Computed values

## ordered Cs<sub>0.25</sub>Rb<sub>0.75</sub>MgP (#107)
TPSS results
remark: doubtful: it includes the strain energy of another functional's geometry
energy of mixing from CsMgP and RbMgP in the P4/nmm structure: 2.840 meV/atom